* pristine (0001) facet of Co, ordered monolayer of the alkyne C14H26 (R-C≡CH → RCC* + ½ H2, R = dodecyl), 2-molecule cell, 5.44 molecules/nm²: rev-vdW-DF2 (remark: not checked against measurements; uncertain by about 0.2 μB) adsorption-induced change in the spin magnetic moment of the ferromagnetic slab -1.6 μB per molecule